| Compound | Space group | System | Method | Remark | Result |
|---|---|---|---|---|---|
| HfTi5Nb2N8 | I4/mmm | - | AM05 | doubtful: it includes the strain energy of another functional's geometry | formation energy -1.86 eV/atom |
| InMnGaF6 | P312 | (11-20) surface, 10.9 Å film | r2SCAN meta-GGA | - | ionization potential 6.03 eV |
| hexagonal O3TiZn | - | - | PBEsol+DMFT | - | largest long-lived d-shell local moment in the paramagnetic state 0.034 μB; max. instantaneous d moment 1.172 μB |
| α-I2Zr | P2_1/m | 2D sheet, 2 layers | rVV10 | - | ionization potential 4.20 eV |
| GdAuSn | P63mc | - | DFT (PBEsol) | - | atomic volume 23.2 Å^3/atom |
| Ge4Si3 | Cm | Li_i^{0} defect, 42-atom cell | r2SCAN meta-GGA | - | maximum host-atom displacement Δr_max 0.093 Å |
| HfAt4 | P-1 | neutral At vacancy (2-fold site), 30-atom cell | DFT (PBEsol) | - | total magnetization of the cell 1 μB; maximum local spin moment 0.508 μB |
| CS5Y5 | P-1 | - | r2SCAN-L | - | average DOS within approximately ±0.4 eV of the Fermi level 0.212 states/eV per atom |
| InSnTe | R-3m | 2D sheet, 2 layers | r2SCAN+D3(BJ) | - | energy of cleavage 0.24 J/m2 |
| Al6CoIrNi4 | I4mm | Co_Ni^{0} defect (site 1 of 4), 24-atom cell, from the pure elements | vdW-DF-cx | doubtful: it includes the strain energy of another functional's geometry | E_form 0.14 eV |
| (11-20) Co2Ge2ScZn surface | P-3m1 | 5.9 Å film | DFT (PBEsol) | - | surface formation energy 1.78 J/m2 |
| (100) Bi2Br2MgMnS4 surface | C2/m | 12.5 Å film | HISS | not the ground state | magnetic moment per atom 0.50 Bohr magnetons per atom |